Li₃La in Fm-3m by WC -> density of states within about 0.2 eV of the Fermi level 1.233 states/eV per atom, mean Fermi velocity 2.033 10⁵ m/s
WVTe₄, two-dimensional crystal by LDA -> density of states within about 0.2 eV of the Fermi level 0.482 states/eV per atom
Y₂PdInSn₄ in P4/mmm, +3% uniaxial strain along [110] by PBEsol -> density of states within about 0.2 eV of the Fermi level 0.499 states/eV per atom, energy relative to the unstrained cell 3.967 meV/atom, uniaxial stress, positive in tension 1.885 GPa
zeta′-Au₅Sn, +1% uniaxial strain along [11-20] by PBE -> density of states within about 0.2 eV of the Fermi level 0.288 states/eV per atom, energy relative to the unstrained cell 0.235 meV/atom, uniaxial stress, positive in tension 0.477 GPa